compound	symmetry	functional	ħω_p [eV]	square root of the mean-square Fermi velocity [×10⁵ m/s]	product of electrical resistivity ρ and carrier mean free path λ [×10⁻¹⁶ Ω m²]	smallest intraband plasma frequency [eV]	plasma frequency along the direction where it is highest [eV]	ρλ product along the best axis [×10⁻¹⁶ Ω m²]
MoNi2Si3	Pmc2_1, No. 26	r2SCAN	3.50	5.48	23.1	1.62	4.42	15.6
Th2Zn2In	Cmmm	r2SCAN	2.79	3.25	22.8	2.61	3.09	17.7
BaCu2Zn3	P6/mmm, No. 191	r2SCAN	5.62	6.73	11.5	4.61	7.24	7.76
Ag5Au	P4/mmm	r2SCAN	8.53	13.7	9.58	8.24	8.67	9.15
LaAgGa5	P4/mmm, No. 123	r2SCAN	5.67	7.95	13.1	4.62	6.12	11.5
Hg2Ga2I7	P1, No. 1	r2SCAN+rVV10	1.43	3.79	93.7	0.55	2.08	44.1
Sr2CdRuO6	C2/m, No. 12	r2SCAN	0.92	0.87	56.0	0.84	1.02	46.5
Y4Pd5Pt	C2/m, No. 12	r2SCAN	3.51	4.61	19.6	3.07	3.85	17.0
Fe5Ni2	I4/mmm	r2SCAN	6.11	4.42	8.55	5.78	6.27	7.10
Ca3In11	Immm, No. 71	r2SCAN	4.50	7.57	20.0	4.28	4.82	17.3
CuZn3Al12	P4/mmm, No. 123	r2SCAN	10.38	13.2	6.41	9.93	10.60	6.17
AgMg2GeSe4	I-42m, No. 121	r2SCAN+rVV10	1.33	2.30	68.5	0.88	1.51	54.5